{"compound": "ZrMoS4", "space_group": "Pmmn", "system": "+3.6% uniaxial strain along [100]", "method": "optB88-vdW", "average volume per atom [Å^3/atom]": 20}
{"compound": "ZnCd2Te3", "space_group": "P3m1, trigonal", "system": "under biaxial strain of +1% in the (0001) plane, other dimensions fixed", "method": "HSE06", "remark": "without LO-TO splitting", "highest Γ-point phonon frequency [1/cm]": 175}
{"compound": "TiW3", "space_group": "Fm-3m, cubic", "system": "with the lattice vectors of W3Mo", "method": "HSE06", "Fermi-surface average of vF [10⁵ m/s]": 6.717}
{"compound": "Be2Zn4S2TeSe3", "space_group": "C2", "method": "r²SCAN", "a [Å]": 5.466, "unit-cell edge length b [Å]": 16.57, "lattice parameter c [Å]": 5.465, "crystal density [g cm⁻³]": 4.752, "average nearest-neighbor distance [Å]": 2.329, "β angle of the conventional unit cell [degrees]": 90.32}
{"compound": "Ag3SbO4", "space_group": "P-43n, cubic", "method": "r²SCAN", "crystal density [g cm⁻³]": 6.861, "average nearest-neighbor distance [Å]": 2.072, "a [Å]": 6.271, "avg. distance from Sb to its 4 NNs [Å]": 1.898}
{"compound": "V3B4", "space_group": "Immm, orthorhombic", "system": "with the lattice vectors of Ti3B4", "method": "HSE06", "calculated band-gap energy [eV]": 0.0}
{"compound": "Pt2W", "space_group": "I4/mmm, tetragonal", "method": "PET-MAD-S 1.6 (machine-learned potential)", "remark": "without LO-TO splitting", "highest Γ-point phonon frequency [1/cm]": 204}
{"compound": "Pb2CsF5", "space_group": "I4/mmm, tetragonal", "system": "uniaxial [100] strain of -1.6%", "method": "HSE06", "calculated band-gap energy [eV]": 4.8}